| Formula | Symmetry | Case | Functional | Remark | Result |
|---|---|---|---|---|---|
| aqueous Si etch reaction in which water assisted by NH2(CH2)2NH2 splits the Si-Si bond of the model cluster SiH2(SiH3)-SiH3 | - | microsolvated by 3 extra waters, 1 mol/L etchant, associative route | r2SCAN-D4/SMD//B3LYP-D4 | this method missed its lab check; in ωB97M-V/SMD it lies below a neighboring minimum, so is no barrier from that side | free energy of the H-transfer transition state TS3 relative to the isolated reactants at 25 °C 53.6 kJ mol⁻¹ |
| pair of hydrogen atoms in a single oxygen vacancy in a-InGaZnO4 at a low density of 4.75 g/cm³ | - | - | HISS | a learned potential made the glass; not checked against measurements | standard deviation of the ε(+2/0) transition level across defect sites 0.27 eV; standard deviation among sites of the charge-state transition level (+2/0), after any energetically downhill hop in either charge state 0.20 eV |
| monoclinic-phase (001) HfO2 on top of a-SiO2 | - | O atom (bonded to 1 H at 0.96 Å and 2 Hf at 2.10 to 2.15 Å; bonded to the added H; 0.5 Å into the monoclinic HfO2 from the interface) at interstitial H (charge +1; 0.4 Å into the amorphous SiO2 from the interface) in a stack | HSE06 ΔSCF | atoms' shifts narrowly missed their lab check; one small model of the interface | O 1s core-level shift relative to the same atom in the defect-free structure 2.78 eV |
| gaseous CF2ClI⁺ | - | doublet, cation of: chlorodifluoroiodomethane | ωB97X-D3(BJ) | - | Hirshfeld atomic spin population of chlorine 0.15; Hirshfeld atomic spin population of iodine 0.85 |
| ruthenium metal | P6_3/mmc | P substituting for Ru at the I2 intrinsic stacking fault on (0001) | RPBE on r2SCAN geometries | not checked against measurements | ΔE_seg (site adjacent to the fault plane, nearest position, negative = segregation favored) -0.380 eV |
| SiH4 on GaAs(110) with full OH coverage of the top Ga atoms and full H coverage of the top As atoms (one per atom) | - | associative (non-dissociative) adsorption at 0.74 nm⁻² | ωB97M-V//r2SCAN+rVV10 | not checked against measurements; the surface is metastable, as it has a lower form | electronic adsorption energy ΔE_ads, exothermic negative -0.27 eV |
| cyclo[CH2CH2CH2CHCHCH]* on Al-terminated RuAl(100) | - | - | rev-vdW-DF2 | - | net atoms-in-molecules (AIM) charge of the adsorbate -0.91 e; adsorption-induced work function change at a coverage of one adsorbate per 1.07 nm² -0.21 eV; highest-frequency harmonic mode of the adsorbate 3042 cm^-1 |
| the gas-phase dissociation Nb(NMe2)5 → Nb(NMe2)4 + NMe2 | - | - | PBE0-D3(BJ)//ωB97X-D3(BJ) | not checked against measurements | bond cleavage energy at 0 K 1.98 eV |
| aqueous oxidation of the Si-H bond of SiH(SiH3)2-H (a cluster model of silicon) by H2O2 with NH3 | - | stepwise oxidation by 1 molar preassociated etchant with 3 added explicit waters | ωB97M-V/C-PCM//B3LYP-D4 | this method missed its lab check | Gibbs energy change ΔG for forming the prereaction complex from the separated reactants at 25 °C 37.7 kJ mol⁻¹; Gibbs free energy of the first transition state (Si-O bond formation) relative to the separated reactants at 25 °C 64.5 kJ mol⁻¹; free energy ΔG of the reaction intermediate referenced to infinitely separated reactants (adduct, 25 °C) 58.9 kJ mol⁻¹; G(TS2) − G(separated reactants) at 25 °C (TS2: H–O formation, Si–H and O–O cleavage) 115.4 kJ mol⁻¹; Gibbs free energy of the product complex relative to the separated reactants at 25 °C -375.5 kJ mol⁻¹ |
| oxygen vacancy (V_O) close to the interface between amorphous HfO2 and amorphous InGa3Zn2O8 | - | interface 2, depth 0.9 Å into a-HfO2, CN(Hf) = 2, CN(Zn) = 1 | DFT-HSE06 | one site in one model; one charge is only metastable; not converged with the cell's size; this method missed its lab check; includes rebonding | charge transition level above the a-InGa3Zn2O8 VBM for 0 → +1, at the fixed geometry of the initial charge state 1.42 eV; energy gained by relaxing the defect in charge state +1 from the geometry of charge state 0 1.49 eV; ΔQ (+1/0) 11.6 amu^½ Å |
| ZrO2:Ge (Pca2₁, Ge on 6.25% of cation sites) | - | (111) film, -2% biaxial strain, Zr30Ge2O64 SQS cell, homogeneous polarization switching with polar and spacer layers interchanged | r2SCAN+rVV10 | not checked against measurements | energy of the polarization-reversed state with respect to the starting state, for a fixed dopant arrangement 0.0 meV per formula unit; Ps along c (ΔP/2) 45.8 μC/cm2; projection of the spontaneous electric polarisation onto the film normal 27.5 μC/cm2 |
| gas-phase reaction Ir(EtCp)(CO)2 → Ir(EtCp)(CO) + CO | - | - | CCSD(T)//PBE0-D3(BJ) | not checked against measurements; a ground state's spin is unsure | BDE_298 282.3 kJ mol⁻¹ |
| gas-phase dissociative electron attachment e⁻ + SiMe3(NC4H8) → SiMe2(NC4H8)⁻ + CH3 | - | ligand: pyrrolidino | CCSD(T)//ωB97X-D3(BJ) | not checked against measurements | 0 K thermochemical threshold energy 2.95 eV |
| m-hafnia | - | oxygen divacancy (V_O–V_O), charge -3, spin 1/2, on the O site with 4 Hf at a mean 2.20 Å and the O site with 4 Hf at a mean 2.20 Å, about Ci symmetry, nucleus: Hf with 6 O at 2.06 to 2.28 Å, 3.36 Å from the atom with the most spin, mean of 2 alike | DFT-HSE06 | hardly checked against measurements for such a metal; the orbital term is left out, and may be large; the isotropic part lacks core polarization | isotropic hyperfine coupling constant of ¹⁷⁷Hf 35.4 MHz; dipolar ¹⁷⁷Hf hyperfine coupling constant T (A∥ = a_iso + 2T) 2.56 MHz |
| Si(110):H with a single H on every topmost Si atom | - | surface Si atom (bonded to 3 Si, and to Hf of the adsorbate; 0.1 Å above the adsorbate-free surface's top heavy atom) beside the adsorbed product of the step Si-H* + HfCl4 → Si-HfCl3* + HCl, 0.80 nm⁻² coverage | r2SCAN on r2SCAN+rVV10 geometries | the product may have lower forms | Si Bader charge (ground state) -0.31 e; Bader charge on Si in the core-hole state, including the charge of the hole -1.50 e |
| IrCl* dissociation to Ir* and Cl* on the Ir(111) surface | - | - | harmonic transition-state theory on r2SCAN+rVV10//rev-vdW-DF2 | the same calculation in rev-vdW-DF2 missed its lab check on barriers | log10 of the rate constant of the forward reaction in s⁻¹ at 200 °C 0.4; log10 of the rate constant of the forward reaction in s⁻¹ at 300 °C 2.5; log10 of the rate constant of the forward reaction in s⁻¹ at 400 °C 3.9; log10 kb (s⁻¹ per site, unit coverages) at 300 °C 10.4 |
| gaseous RhMeCl | - | name: chloro(methyl)rhodium | ωB97M-V//ωB97X-D3(BJ) | - | Rh(4d) character of the hole left by vertical ionisation 74 %; Cl(3p) character of the hole left by vertical ionisation 24 %; RMS radius of the orbital vacated by vertical ionization 1.4 Å |
| bare Cu(111) versus methylated amorphous SiO2 (a model of SiOCH), with 2.8 Si-CH3 and 1.4 OH per nm² | - | initial uptake of RuO4 after the inhibitor methanethiol (100 Pa; a layer with a one-molecule gap in each cell wherever it stays), precursor at 10 Pa | transition-state theory on rev-vdW-DF2//r2SCAN+rVV10 (no better than guessing on published processes) | this method missed its lab check on sticking probabilities; first steps on ideal surfaces, not a film's selectivity; one patch of a glass that a learned potential made; the slab may have a lower form; this approach missed its lab check on selectivity | lg of the substrate-to-substrate uptake rate ratio, Cu(111) divided by SiOCH, T = 150 °C 13.8 |
| clean GaN(10-10) | - | band of the torsion of OH bonded to Ga (one mode per cell) at the reacting site after the step H2O(g) → OH* + H* (at two bonded surface atoms (bare Ga and bare N)), 1.3 nm² cell | r2SCAN+rVV10 | not checked against measurements; the product may have lower forms | IR intensity per cell from the dynamic dipole normal to the surface 0.0 km/mol |
| an adlayer of SiH on Pt(111) | - | 1.29 nm² cell | r2SCAN+rVV10//rev-vdW-DF2 | the surface itself rearranges; may be far too high, as forms that rebuild the surface were set aside | average formation energy per adsorbate with respect to SiH4 and H2 gases, 7.8 adsorbates/nm² -2.14 eV |
| one Fe atom on free-standing graphene with a divacancy rebuilt as three pentagons and three heptagons | - | where it lands | r2SCAN+rVV10 | the spin state depends on the k-mesh | Hirshfeld magnetic moment of Fe 3.08 Bohr magnetons; net spin moment 3.99 Bohr magnetons |
| quartz (silicon dioxide) | P3_221 | copper incorporated on the silicon sublattice, ground-state configuration in each charge state | DD-r2SCAN | the supercell may bias an open shell's anisotropy; a doubtful electronic state; not checked against measurements | lowest principal elastic dipole moment at charge 0 (positive sign: defect expands the lattice) -0.4 eV; median of the three elastic dipole tensor eigenvalues for the defect with charge 0 (positive when the crystal tends to expand) 1.7 eV; largest eigenvalue of the defect force-dipole tensor at charge 0 (positive when the defect expands the lattice) 4.0 eV |
| amorphous form of In2O3 | - | In atom (bonded to 6 O at 2.10 to 2.27 Å), melt-quench model no. 1, without defects | LAK on r2SCAN geometries | such values missed their lab check, which had only other elements; a learned potential made the glass | quadrupole coupling constant C_Q of ¹¹⁵In -78 MHz |
| CHOH/CoAl(110) with mixed Al/Co termination | - | - | r2SCAN+rVV10//rev-vdW-DF2 | the same calculation in rev-vdW-DF2 missed its lab check; some starts fell apart, so it may be short-lived; the slab's lower magnetic state isn't used | formation energy taking CH4(g), H2O(g) and H2(g) as reference states 1.36 eV |
| polar orthorhombic (Pca21) ZrO2 with La on 6.25% of the cation sites and compensating vacancies on 1.56% of the O sites, with the dopants filling adjacent cation planes in turn, normal to the polar phase's c axis | - | stress-free, Zr30La2O63 cell, uniform polarization reversal through the tetragonal structure | DFT-PBEsol | the same calculation in r2SCAN+rVV10 missed its lab check; real films switch at far lower fields | Ec (intrinsic, max. path slope, forward) 10.9 MV/cm; intrinsic coercive field for backward switching, from the steepest slope of the energy path 5.6 MV/cm |
| cyclo[CH(SiI3)CHCHCHCH]* → cyclo[CH(SiI2)CHCHCHCH]* + I* on Si-terminated RhSi(011) (MnP type, b < a < c) | - | - | harmonic transition-state theory on RPBE//rev-vdW-DF2 | the barrier may be too low, as DFT didn't follow the whole path | log10 of the rate constant of the forward reaction in s⁻¹ at 200 °C 3.1; log10 of the rate constant of the forward reaction in s⁻¹ at 300 °C 4.8; log10 of the rate constant of the forward reaction in s⁻¹ at 400 °C 6.0; log10 kb (s⁻¹ per site, unit coverages) at 300 °C -8.1; log10 of the reactive sticking coefficient at 300 °C -15.1 |
| bare TiN(100) surface | - | etch step CCl4(g) → CCl3 (on 2 Ti) + Cl (on 1 Ti), where the CCl3 is held only through its Cl, with no bond from its C to the surface (CCl4 breaking its C-Cl bond), surface unit cell of 1.16 nm² | r2SCAN+rVV10 | not checked against measurements; no saddle was found | activation energy referenced to the starting configuration of the path 0.00 eV |
| gaseous Rh(MeCp) | - | name: (methylcyclopentadienyl)rhodium | binary-encounter-Bethe (BEB) theory on Hartree-Fock orbitals with an ωB97M-V threshold | not checked against measurements; Hartree-Fock's electronic state may differ from DFT's | total electron-impact ionization cross section at 8 eV 0.385 Å²; total electron-impact ionization cross section at 10 eV 1.26 Å²; total electron-impact ionization cross section at 12 eV 2.45 Å²; total electron-impact ionization cross section at 15 eV 4.55 Å²; total electron-impact ionization cross section at 20 eV 8.68 Å²; total electron-impact ionization cross section at 30 eV 14.5 Å² |
| isolated neutral Zn–Pt atom pair | - | lowest electronic state found, relative to the separated-atom limit | scalar-relativistic Hartree-Fock | not checked against measurements | energy relative to the separated atoms at R = 0.35 Å 8142.1 eV; energy relative to the separated atoms at R = 0.4 Å 5539.5 eV; energy relative to the separated atoms at R = 0.45 Å 3902.0 eV; energy relative to the separated atoms at R = 0.5 Å 2807.0 eV; energy relative to the separated atoms at R = 0.6 Å 1472.8 eV; energy relative to the separated atoms at R = 0.7 Å 805.6 eV |
| amorphous InGaZnO_x (In/Ga/Zn molar ratio 1/1/2) | - | Zn atom (neighbours O at 1.90, 1.94, 1.95 and 2.10 Å; nearest metal Zn at 2.92 Å), melt-quench model no. 1, without defects | r2SCAN ΔSCF | not checked against measurements; a learned potential made the glass | zinc 2p core-level binding energy minus its mean value in the film without defects 0.05 eV |
| splitting of adsorbed MoCl into molybdenum and chlorine adatoms on the (321) face of molybdenum already covered with 16.2 silicon atoms per square nanometer | - | 1.11 nm² surface supercell | rev-vdW-DF2 | this method puts whole depositions too far uphill; the surface itself rearranges; the layer rearranges into a higher form than its reference, and a lower one may exist | ΔE_rxn (species adsorbed separately) 0.18 eV |
| gaseous RuH2F | - | name: fluorodihydridoruthenium | B2GP-PLYP-D3(BJ)//ωB97X-D3(BJ) | not checked against measurements; a species has a lower, rearranged form | vertical ionization potential 9.31 eV; adiabatic ionisation energy to the rearranged cation 8.18 eV; vertical electron affinity 1.35 eV; AEA 2.17 eV |